Computed values

atomic N adsorbed on hydroxylated bixbyite Y2O3(111), with 3.1 bridging OH per nm², surface concentration 0.52E14 cm-2 by r2SCAN+rVV10 (remark: a bond of the surface opens) -> shortest N_ads–Y_surf bond distance 2.35 Å, shortest N_ads–O_surf bond distance 1.36 Å